- Fr2NaLiTe2 (No. 115): MVS effective mass of electrons 0.59 m_e
- MgZrCu (No. 129): rev-vdW-DF2 formation energy from the elements -0.1 eV per atom